Computed values

Task: estimate the AM05 result for PdCo5 [P-6m2, #187].
Answer: D(E) averaged from about 0.2 eV below to about 0.2 eV above E_F 0.887 states/eV per atom, spin polarization near the Fermi level -62.91 % and maximum local spin moment 1.710 μB

Task: estimate the rev-vdW-DF2 result for Ge2SiC [P3m1, #156] (under 1 GPa).
Answer: D(E) averaged from about 0.2 eV below to about 0.2 eV above E_F 0.423 states/eV per atom and Fermi velocity averaged over the Fermi surface 6.178 10⁵ m/s

Q: What does PBEsol give for δ-WN [P-6m2] (+3% biaxial strain in the (0001) plane)?
A: The D(E) averaged from about 0.2 eV below to about 0.2 eV above E_F is 0.502 states/eV per atom, the Fermi velocity averaged over the Fermi surface is 6.981 10⁵ m/s, the strain energy is 34.99 meV atom⁻¹ and the mean in-plane stress (negative in compression) is 18.43 GPa.

Task: estimate the r2SCAN result for TaSi2 [I4/mmm, #139].
Answer: D(E) averaged from about 0.2 eV below to about 0.2 eV above E_F 0.263 states/eV per atom and Fermi velocity averaged over the Fermi surface 8.005 10⁵ m/s